Computed values

RPBE//rev-vdW-DF2 gives the surface reaction RuHCl(CO)3(ads) + H(ads) → RuCl(CO)3(ads) + H2(ads) on Ru(0001) (remark: a ligand is bound by another atom than usual; only an estimate, as no saddle converged) an activation barrier from the separately adsorbed reactants of 0.79 eV.
r²SCAN+rVV10//rev-vdW-DF2 predicts that the surface reaction HCOOH(ads) + Cl(ads) → HCOO(ads) + HCl(ads) on Mo(321) (remark: the same calculation in rev-vdW-DF2 missed its lab check) has an activation barrier from the separately adsorbed reactants of 1.68 eV.